Calculated properties

Pd<sub>2</sub>In (No. 62), (100) facet, film thickness 5.6 Å by PBEsol (remark: doubtful) → density of states within about 0.2 eV of the Fermi energy 0.576 states/eV per atom